Simulation summary

Fd-3m Bi2Ru2O7(111) on P63/mmc InSe(0001); r²SCAN+rVV10 (remark: this method failed a lab check: work of separation); separation work: 0.363 J/m2
P42/nmc ZrO2(100) on P42/mnm TiO2(110); r²SCAN+rVV10; separation work: 1.36 J/m2; shortest nearest-neighbour distance across the interface: 1.74 Å; interface dipole (ID): -1.62 eV
orthorhombic Pb<sub>3</sub>O<sub>4</sub>(100) on top of cubic Si(110), coincidence cell 3; r²SCAN+rVV10; separation work: 2.94 J/m2; shortest nearest-neighbour distance across the interface: 1.63 Å; interface dipole (ID): 0.474 eV
F-43m GaAs(110) on Ia-3 La2O3(110); r²SCAN+rVV10; separation work: 1.35 J/m2; shortest nearest-neighbour distance across the interface: 1.90 Å; interface dipole (ID): 2.90 eV
cubic ScNiSb(110) on top of tetragonal CuInSe<sub>2</sub>(110); r²SCAN+rVV10; separation work: 1.79 J/m2; shortest nearest-neighbour distance across the interface: 2.44 Å; interface dipole (ID): -0.367 eV
face-centered cubic Au(111) on top of tetragonal RbAlF<sub>4</sub>(001); r²SCAN+rVV10 (remark: this method failed a lab check: work of separation); separation work: 0.198 J/m2
cubic ThN(100) on top of tetragonal PbTiO<sub>3</sub>(100); r²SCAN+rVV10 (remark: this method failed a lab check: work of separation); separation work: 2.36 J/m2
monoclinic Sr<sub>2</sub>B<sub>2</sub>O<sub>5</sub>(101) on top of rhombohedral Al<sub>2</sub>O<sub>3</sub>(01-12); r²SCAN+rVV10; separation work: 1.22 J/m2; shortest nearest-neighbour distance across the interface: 1.83 Å; interface dipole (ID): -4.14 eV